[r2SCAN] wurtzite BeO, ε_[0001] = -1.5%, uniaxial: mean transverse strain ε_trans = 0.235 %
[HSE06] tetragonal ordered In0.5Al0.5Sb0.25As0.75 [P-4m2], ε_[001] = -1.5%, uniaxial: mean transverse strain ε_trans = 0.506 %
[r2SCAN] tetragonal Zr2AgAl [P4/mmm], ε_[110] = +1%, uniaxial: mean transverse strain ε_trans = -0.322 %
[r2SCAN] rhombohedral ordered PbSnS1.5Se0.5 [R-3m], ε_[0001] = -4.5%, uniaxial: mean transverse strain ε_trans = 1.577 %
[r2SCAN] tetragonal Ba3Sc2Cu2O5S2 [I4/mmm], ε_[001] = -0.75%, uniaxial: mean transverse strain ε_trans = 0.182 %
[r2SCAN+D3(BJ)] trigonal Sn3S2Se4 [P3m1], ε_[0001] = -0.5%, uniaxial: mean transverse strain ε_trans = 0.034 %
[r2SCAN] rhombohedral BaLa2SnO6 [R3], ε_[0001] = +1.5%, uniaxial: mean transverse strain ε_trans = -0.347 %
[HSE06] tetragonal K2TlVSe4 [I-42m], ε_[001] = -1%, uniaxial: mean transverse strain ε_trans = 0.159 %
[r2SCAN] chalcopyrite AgAlTe2, ε_[110] = +1.6%, uniaxial: mean transverse strain ε_trans = -0.542 %
[r2SCAN] rhombohedral ordered SnGe1.5Si0.5N4 [R3m], ε_[0001] = -0.75%, uniaxial: mean transverse strain ε_trans = 0.138 %
[HSE06] Cd3Zn3SeTe5 [P3m1], +3% uniaxial strain along [0001]: mean transverse strain ε_trans = -0.794 %
[PBEsol] hexagonal TiSe [P63/mmc], ε_[0001] = +1%, uniaxial: mean transverse strain ε_trans = -0.350 %
[r2SCAN] tetragonal CsK4CuO2Se [P4/mmm], ε_[001] = -1.5%, uniaxial: mean transverse strain ε_trans = 0.390 %
[r2SCAN] hcp Al [P63/mmc], ε_[0001] = +1.6%, uniaxial: mean transverse strain ε_trans = -0.512 %
[r2SCAN] rhombohedral Hf2VMo2 [R-3m], ε_[11-20] = +2.4%, uniaxial: mean transverse strain ε_trans = -0.835 %
[r2SCAN] Mg2ScPd3 [P4/mmm], +3% uniaxial strain along [110]: mean transverse strain ε_trans = -1.039 %
[r2SCAN] tetragonal RuRh2Pt [I-4m2], ε_[001] = +1%, uniaxial: mean transverse strain ε_trans = -0.303 %
[r2SCAN] Ag2Rh5 [I4/mmm], +2% uniaxial strain along [001]: mean transverse strain ε_trans = -0.570 %
[r2SCAN] δ′-NbN [P63/mmc], ε_[1-100] = -0.75%, uniaxial: mean transverse strain ε_trans = 0.183 %
[r2SCAN] tetragonal NiCu2 [I4/mmm], ε_[110] = -1.6%, uniaxial: mean transverse strain ε_trans = 0.686 %
[r2SCAN] trigonal IrAg2CuAl4 [P3m1], ε_[11-20] = +0.8%, uniaxial: mean transverse strain ε_trans = -0.266 %
[PBEsol] WMn2Pt [P4/mmm], +1.6% uniaxial strain along [110]: mean transverse strain ε_trans = -0.425 %
[r2SCAN] rhombohedral LiLuC2O6 [R-3], ε_[0001] = +0.8%, uniaxial: mean transverse strain ε_trans = -0.121 %
[HSE06] rhombohedral BeZn4S4Te [R3m], ε_[11-20] = -3.6%, uniaxial: mean transverse strain ε_trans = 0.999 %
[HSE06] tetragonal B2NAs [P-4m2], ε_[001] = -0.8%, uniaxial: mean transverse strain ε_trans = 0.173 %
[HSE06] rhombohedral CdInAsS [R3m], ε_[0001] = +1.5%, uniaxial: mean transverse strain ε_trans = -0.372 %
[r2SCAN] hexagonal ZnSe, ε_[11-20] = +0.5%, uniaxial: mean transverse strain ε_trans = -0.144 %
[r2SCAN] tetragonal Hf3Zn2In [P4/mmm], ε_[001] = -0.5%, uniaxial: mean transverse strain ε_trans = 0.203 %
[r2SCAN] tetragonal Hf3Nb5Ru4 [I4/mmm], ε_[001] = -1%, uniaxial: mean transverse strain ε_trans = 0.334 %
[HSE06] rhombohedral ordered Mg0.4Zn0.6S0.6Te0.4 [R3m], ε_[1-100] = +1%, uniaxial: mean transverse strain ε_trans = -0.300 %
[r2SCAN] BaCa2P2 [P-3m1], +3% uniaxial strain along [11-20]: mean transverse strain ε_trans = -0.927 %
[r2SCAN] chalcopyrite MgSiP2 [I-42d], +2% uniaxial strain along [110]: mean transverse strain ε_trans = -0.767 %